Calculated properties

crystal; system; functional; remark; harm. freq. [1/cm]
α-cristobalite SiO2(101) with 4.9 single silanols per nm²; "band of the bend of OH bonded to Si (the highest in wavenumber of 3 such; one mode per cell) at the reacting site before the step Hf-O-H* + TiCl4 → Hf-O-TiCl3* + HCl (earlier: HfCl4 binds at O-H and loses Cl as HCl, then H2O replaces the grafted group's Cl with OH, releasing HCl (three times)), 1.6 nm² cell"; GGA-PBEsol; such values missed their lab check in r2SCAN+rVV10; 1108
p(2×2) asymmetric-dimer phase of bare Si(100); band of the Si-N stretch of N bonded to two C, Hf and Si (one mode per cell) at the reacting site after the step HfCp(NMe2)3 → Hf(C5H5)(NMe2)2* + NMe2*, A_cell = 1.2 nm²; rev-vdW-DF2; the product may have lower forms; 536